When the reaction NiCp(NO)* → Ni(cyclo[CCHCHCHCH])(NO)* + H* on Ni/Si-terminated NiSi(010) (axes b < a < c) is calculated with harmonic transition-state theory on optB88-vdW//rev-vdW-DF2 (remark: the same calculation in rev-vdW-DF2 missed its lab check on barriers; an adsorbate's ring lies on the surface, and has nearly left its metal), the log10(k_rev/s⁻¹) at 300 °C, per site at unit coverages is 0.1.
When the reaction PH3(g) + Cl* → PH2* + HCl(g) (exchange with a surface group; the two bonds swap partners) at a surface Ge atom on Ge(110) surface covered with adsorbed chlorine (1.36 nm² simulation cell) is calculated with transition-state theory on RPBE//r2SCAN+rVV10 (remark: not checked against measurements; includes the strain of a crowded layer), the log10 of the reaction rate per free site in s⁻¹ from the gas at 1 Torr and 300 °C is -24.1, the log10 of the reaction rate per free site in s⁻¹ from the gas at 1 Torr and 400 °C is -20.3 and the log10 of the reaction rate per free site in s⁻¹ from the gas at 1 Torr and 500 °C is -17.4.
When B on C's site next to vanadium (V, which isn't a vacancy) on Si's site in 4H-SiC (space group P63mc) (4H polytype, charge -1, spin 1/2, on the quasi-cubic site of C and the quasi-cubic site of Si, about Cs symmetry, nucleus: C with 3 Si at 1.85 to 1.87 Å and 1 V at 1.97 Å, 1.97 Å from the atom with the most spin) is calculated with r2SCAN on HSE06 geometries (remark: a mean over unlike nuclei or directions; sensitive to the k-mesh; in a test radical the isotropic part was over 25% off the all-electron value), the ¹³C isotropic hyperfine parameter a_iso is -17.3 MHz and the axial component b of the carbon-13 hyperfine tensor (A∥ = a + 2b) is -1.06 MHz.
We ran PW6B95-D3(BJ)//ωB97X-D3(BJ) on the product complex of the gas-phase abstraction Al(CH3CH(CH3)O)(CH3)2 + NH2 → Al(CH3CH(CH3)O)(CH2)(CH3) + NH3 (doublet) (remark: not checked against measurements) and found that its enthalpy change from the free reactants at 298 K is -126.4 kJ/mol.
When vanadium (V, which isn't a vacancy) on Al's site in rhombohedral LaAlO3 (space group R-3c) (in its lowest form at each charge) is calculated with HSE06 hybrid DFT (remark: rough, as the host's stress is far from linear; the supercell may bias an open shell's anisotropy; not checked against measurements), the hydrostatic strain-induced shift in formation energy for charge state q = +1 at ΔV/V = -1.5%, with E_F at the valence band maximum is 64 meV, the hydrostatic strain-induced shift in formation energy for charge state q = +1 at ΔV/V = +1.5%, with E_F at the valence band maximum is -61 meV, the E_form(ε_biax = +2%) − E_form(ε_biax = 0), (001) plane, q = +1, E_F = E_V is -52 meV, the ΔE_form (-1% strain, uniaxial stress ∥ [100], q = +1, E_F at VBM, most stable orientation) is 78 meV and the ΔE_form (+1% strain, uniaxial stress ∥ [100], q = +1, E_F at VBM, most stable orientation) is 1 meV.
We ran DD-PBE0 + transition-state theory with r2SCAN prefactors on an interstitial N2 molecule in amorphous In-Ga-Zn oxide (In:Ga:Zn = 3:1:1) (average over sites adjacent to voids) (remark: a learned potential made the glass; not checked against measurements; a lower hop is often missed; one hop doesn't show how mobile it is) and found that its decimal logarithm of the lowest-barrier N2 hopping rate per second at 100 °C, charge 0 is -18.0, its decimal logarithm of the lowest-barrier N2 hopping rate per second at 250 °C, charge 0 is -9.4 and its decimal logarithm of the lowest-barrier N2 hopping rate per second at 400 °C, charge 0 is -4.6.
When an In atom (bonded to 5 O; 3.49 Å from the defect) at interstitial H (charge -1; as H on metal; nearest metals In at 1.9 Å, In at 1.9 Å, In at 3.2 Å, In at 3.2 Å and In at 3.5 Å) in amorphous In-Zn mixed oxide with a molar In-to-Zn ratio of 5:1 is calculated with LAK on r2SCAN geometries (remark: such values missed their lab check, which had only other elements; a learned potential made the glass; usually not the lowest form at this charge; includes a lasting rearrangement of the glass), the C_Q (e²qQ/h) of ¹¹⁵In is -295 MHz.
We ran optB86b-vdW on r2SCAN geometries on Cu migration by the vacancy mechanism in NiSi2 (space group Fm-3m) (on Si's site, paired with a vacancy of Si, rich limits set by the pure elements or spontaneous vacancies, ignoring other compounds) (remark: the same calculation in r2SCAN missed its lab check; diffusion in real samples may be far faster) and found that its activation energy of diffusion with equilibrium vacancies, Ni-rich is 1.71 eV and its activation energy of diffusion with equilibrium vacancies, Si-rich is 2.20 eV.
We ran r2SCAN on HSE06 geometries on Y on the Hf site adjacent to interstitial H in monoclinic hafnium oxide (charge +1, spin 1/2, about C1 symmetry, nucleus: O with 2 Hf at 2.14 to 2.17 Å and 1 Y at 2.39 Å, with the most spin) and found that its ¹⁷O NQCC is -11.6 MHz and its N↑ − N↓ in the atom's Voronoi cell is 0.657 electrons.
When the reaction MoO2(acac)2* + O* → MoO2(acac)* + CH3C(O)2CHC(CH3)O* on Mo(321) precovered with 7.8 O per nm² (1.67 nm² cell, acac: acetylacetonate) is calculated with rev-vdW-DF2 (remark: this method missed its lab check on clean surfaces' barriers; the clean surface was searched harder than the layer; only an estimate, as no saddle converged; it binds differently on the clean surface; the clean surface's cell may differ in width; the clean surface's value is doubtful), the E_TS(covered) − E_TS(clean), both relative to the gas phase is 4.36 eV.
When a Ga atom (bonded to 5 O; 3.24 Å from the defect) at interstitial H (charge -1; as H on metal; nearest metals Ga at 1.5 Å, Ga at 2.5 Å, Ga at 2.8 Å, Ga at 3.0 Å and Ga at 3.2 Å) in Ga2O3 with an amorphous structure is calculated with r2SCAN meta-GGA (remark: such values missed their lab check; a learned potential made the glass; usually not the lowest form at this charge; includes a lasting rearrangement of the glass), the ⁷¹Ga quadrupole coupling constant (C_Q) is -18.9 MHz and the EFG asymmetry parameter η is 0.65.
We ran transition-state theory on RPBE//r2SCAN+rVV10 on the reaction NH2* + N2H4 → NHNH2* + NH3 (surface group's replacement) on amorphous Si2N2O with 1.7 NH2, 3.4 OH and 3.4 NH per nm² (1.18 nm² cell) (remark: not checked against measurements; its edge-sharing tetrahedra may be unusually reactive; one patch of a glass that a learned potential made) and found that its log10 of the reaction rate per free site (s⁻¹) from the gas phase at 1 Torr and 100 °C is -18.1, its log10 of the reaction rate per free site (s⁻¹) from the gas phase at 1 Torr and 200 °C is -14.2, its log10 of the reaction rate per free site (s⁻¹) from the gas phase at 1 Torr and 300 °C is -11.6 and its log10 of the reaction rate per free site (s⁻¹) from the gas phase at 1 Torr and 400 °C is -9.8.